Compound, System, Method, Remark, Base-10 logarithm of the TiSi2(001)-to-SiO2 uptake rate ratio at 250 °C, Base-10 logarithm of the TiSi2(001)-to-SiO2 uptake rate ratio at 400 °C, Base-10 logarithm of the TiSi2(001)-to-SiO2 uptake rate ratio at 550 °C
clean C54-type TiSi2(001) in comparison with amorphous SiO2 at a surface OH concentration of 4.1 per nm², "initial uptake of MoCl5 after the inhibitor trimethoxy(propyl)silane (100 Pa; a full layer wherever it stays), precursor at 10 Pa", transition-state theory on optB88-vdW//r²SCAN+rVV10 (no better than guessing on published processes), "r2SCAN+rVV10 missed its lab check on sticking probabilities; first steps on ideal surfaces, not a film's selectivity; one patch of a glass that a learned potential made; the slab has a lower form; this approach missed its lab check on selectivity; uptake on SiO2 may be too low; uptake on TiSi2(001) is rough", 21.3, 17.6, 1.0